KAg2VBr6 (space group P1) | r2SCAN+U+rVV10 | nearest neighbours (V–Br) 2.53 Å | nearest neighbours (Ag–Br) 2.78 Å | nearest neighbours (K–Br) 3.12 Å
orthorhombic Sc$_5$Rh$_2$Ga$_5$ (space group Immm) | DFT (r2SCAN) | unscreened plasma energy of free electrons 2.33 eV | least unscreened plasma energy over polarisations 1.93 eV | lowest plasmon 14.34 eV | sunlight absorbed by an opaque piece 46 % | daylight through a 10 nm film 24 % | width of hyperbolic range 0.00 eV
orthorhombic NbAuB (space group Cmcm) | DFT (r2SCAN) | mean Bader basin volume (Nb) 12.5 Å³ | mean Bader basin volume (Au) 19.2 Å³ | mean Bader basin volume (B) 8.7 Å³
NiSc2B4O10 (space group P21/c) | r2SCAN+U | nearest neighbours (B–O) 1.41 Å | nearest neighbours (Ni–O) 1.97 Å | nearest neighbours (Sc–O) 2.06 Å